Simulation summary

| Compound | Space group | Case | Functional | Remark | Result |
|---|---|---|---|---|---|
| Sc2Fe2CSn2 | C2/m | - | PET-OMat-S (machine-learned potential) | - | lowest zone-center optical phonon frequency (negative if imaginary) 85.29 1/cm |
| SnSeTe | Pnma | (010) surface, 4.0 Å film | MS-B86bl | doubtful | DOS near EF (about ±0.2 eV) 0.796 states/eV per atom |
| Rh7Cr3 | C2/m, monoclinic | - | MACE-MPA-0 (machine-learned potential) | not the ground state; without LO-TO splitting | ω_max(Γ) 217 1/cm |
| Lu3Sc3Ru4Al2 | I4/mmm | - | r²SCAN | - | atomic volume 18.5 Å^3/atom |